Simulation summary

The initial uptake of MoO2Br2 with no inhibitor on a-WO3 (4.1 OH/nm², model of W native oxide) vs. a-SiO2 (4.1 OH/nm²) (at 10 Pa precursor) was studied in transition-state theory on rev-vdW-DF2//r2SCAN+rVV10 (no better than guessing on published processes) (remark: this method missed its lab check on sticking probabilities; first steps on ideal surfaces, not a film's selectivity; one patch of a glass that a learned potential made; the limits are for a further step that takes 1 s or no time; the slab has a lower form; this approach missed its lab check on selectivity), where its lower bound of log10 of the oxidized-W-to-SiO2 uptake-rate ratio at 250 °C equals -1.9, its lower bound of log10 of the oxidized-W-to-SiO2 uptake-rate ratio at 400 °C equals -1.5, its lower bound of log10 of the oxidized-W-to-SiO2 uptake-rate ratio at 550 °C equals -1.2, its upper limit of log10 of the uptake rate on oxidized W over that on SiO2 at 250 °C equals 3.3, its upper limit of log10 of the uptake rate on oxidized W over that on SiO2 at 400 °C equals 2.6 and its upper limit of log10 of the uptake rate on oxidized W over that on SiO2 at 550 °C equals 2.1.